DFT results

Q: What does PBEsol give for VMnAlC (P3m1) (P3m1 order with 33% unlike pairs) (remark: doubtful: it includes the strain energy of another functional's geometry)?
A: The relative energy E_rel (reference: P-6m2 ordering) is 3.501 meV per atom.

Q: What does PBEsol give for Sn4Ge3Si5 (Cm) (+1% biaxial strain in the (100) plane)?
A: The atomic volume is 26.9 Å3/atom.

Task: estimate the PBEsol result for VMoCo2Si2 (P-4m2) (at 3 GPa) (remark: doubtful).
Answer: DOS near EF (about ±0.2 eV) 0.948 states/eV per atom

Task: estimate the LDA result for WReS4 (P-6m2) (on the lattice of WReSe4).
Answer: theoretical VBM–CBM gap 0.00 eV

Q: What does PBE give for Si2N2O (disilicon dinitride oxide) (Cmc2_1) (-1.5% biaxial strain in the (010) plane)?
A: The distance from O to its farthest first-shell neighbor is 1.633 angstrom and the strain component in the direction normal to (010) is 0.697 %.

Q: What does PBE give for a two-dimensional crystal of Sb2Se2Te (+1.5% uniaxial strain in its plane, at right angles to a shortest lattice vector)?
A: The energy difference ΔE with respect to the unstrained lattice is 1.134 meV per atom and the σ2D (uniaxial, tensile positive) is 0.842 N/m.

Task: estimate the PET-OMat-S (machine-learned potential) result for Li2AlPTe (P4/mmm).
Answer: atomic volume 19.7 Å3/atom

Q: What does PBEsol give for gamma-titanium monohydride (P4_2/mmc)?
A: The cell parameter a is 2.916 angstrom, the c is 4.553 angstrom, the crystallographic density Dx is 4.192 g/cc and the mean distance to the closest neighbouring atom is 1.850 angstrom.

Task: estimate the PBE result for CdSnO2 (P2_1/m) (at 4 GPa).
Answer: atomic volume 16.7 Å3/atom

Q: What does r²SCAN give for RuRh (C2) (at 8 GPa)?
A: The cell parameter a is 8.058 angstrom, the lattice constant b is 4.652 angstrom, the c is 5.032 angstrom, the crystallographic density Dx is 12.72 g/cc, the mean distance to the closest neighbouring atom is 2.628 angstrom and the shortest Ru–neighbor distance in the first coordination shell is 2.625 angstrom.

Q: What does Stillinger-Weber (force field) give for wurtzite zinc telluride?
A: The arithmetic mean of the Voigt and Reuss shear moduli is 20.11 GPa, the isotropic Young's modulus in the Voigt–Reuss–Hill (VRH) scheme is 53.35 GPa, the elastic tensor component C11 is 79.44 GPa, the elastic tensor component C12 is 38.49 GPa, the elastic tensor component C13 is 35.94 GPa and the elastic tensor component C33 is 81.78 GPa.
Experimentally, ZnTe (F-43m) has a shear modulus of 23.5 GPa. Experimentally, ZnTe (zincblende, F-43m) has a Young's modulus of 64 GPa (isotropic polycrystal average).

Task: estimate the rev-vdW-DF2 result for Cd3SeTe2 (P3m1).
Answer: theoretical Eg^dir 0.163 eV

Q: What does PBE give for InSbPAs (Pmm2) (+1.5% biaxial strain in the (010) plane)?
A: The DOS near EF (about ±0.2 eV) is 0.258 states/eV per atom, the energy difference ΔE with respect to the unstrained lattice is 2.007 meV per atom and the avg. in-plane stress (+ = tension) is 0.703 GPa.

Q: What does r²SCAN give for ordered Sn1.5Ge0.5SiN4 (Pm) (+0.75% biaxial strain in the (100) plane) (remark: doubtful)?
A: The hole eff. mass (directional harmonic avg.) is 1.705 m0.

Q: What does r²SCAN give for CdCrF5 (C2/c)?
A: The maximum local spin moment is 2.860 μB.

Q: What does PET-MAD-S 1.6 (machine-learned potential) give for InGaAl4N6 (Cm)?
A: The formation energy is -1.19 eV per atom.

Q: What does PBE give for PdNi6 (R-3)?
A: The theoretical VBM–CBM gap is 0.00 eV.

Task: estimate the r²SCAN result for Sn2ZnO3 (C2/m) (+3% biaxial strain in the (001) plane, other dimensions held).
Answer: theoretical VBM–CBM gap 1.60 eV

Q: What does WC give for B2 ScRu (Pm-3m) (-2.4% uniaxial strain along [001])?
A: The theoretical VBM–CBM gap is 0.00 eV.

Q: What does MACE-MPA-0+D3(BJ) (machine-learned potential) give for Ge5SiN8 (R-3m)?
A: The formation energy is -0.31 eV per atom.

Q: What does optB88-vdW give for Na2PdC2 (P-3m1) (at 10 GPa)?
A: The average electron effective mass is 0.18 m0.

Task: estimate the rev-vdW-DF2 result for 2H-tungsten(IV) selenide (P6_3/mmc).
Answer: lowest optical phonon frequency at Γ (imaginary shown as negative) 22.31 cm⁻¹

Q: What does PBE+U give for Gd2NiAsP (P6_3/mmc)?
A: The net magnetization is 2.85 μB per atom.

Q: What does WC give for cubic Laves phase LaAl2 (Fd-3m)?
A: The DOS near EF (about ±0.2 eV) is 0.654 states/eV per atom.

Task: estimate the SevenNet-l3i5 (machine-learned potential) result for ordered InGa0.5Al0.5O3 (R3).
Answer: formation energy -1.96 eV per atom

Q: What does LDA give for ZnSnO2 (P4mm) (on the lattice of CdSnO2)?
A: The theoretical Eg^dir is 1.634 eV.

Q: What does PBE give for ordered MoS1.5Te0.5 (P3m1) (remark: doubtful: it includes the strain energy of another functional's geometry)?
A: The formation energy is -0.68 eV per atom.

Q: What does PBE give for SiGe3 (P-4m2) (+3.6% biaxial strain in the (001) plane)?
A: The energy difference ΔE with respect to the unstrained lattice is 21.37 meV per atom and the avg. in-plane stress (+ = tension) is 3.902 GPa.

Task: estimate the PET-OMat-S (machine-learned potential) result for CuAl3 (R-3m) (+1.5% biaxial strain in the (11-20) plane, other dimensions held).
Answer: energy difference ΔE with respect to the unstrained lattice 4.384 meV per atom and avg. in-plane stress (+ = tension) 2.992 GPa

Task: estimate the PBE result for rock-salt germanium(II) selenide (Fm-3m).
Answer: formation energy -0.21 eV per atom
As measured, GeSe (Pnma) has a formation enthalpy of -50.3 kJ/mol (298.15 K).

Task: estimate the LDA result for In2NSb (P-4m2).
Answer: atomic volume 23.2 Å3/atom

Q: What does PBEsol give for bcc elemental iron (Im-3m)?
A: The bulk modulus B is 223 GPa.
In experiments on it, the bulk modulus is 170 GPa (α).